Simulation summary

cubic NaAu3TiTe4 in P-43m / HISS / calculated widest DOS gap near the Fermi level E_F: 1.667 eV / calculated energy gap between occupied and unoccupied states: 1.667 eV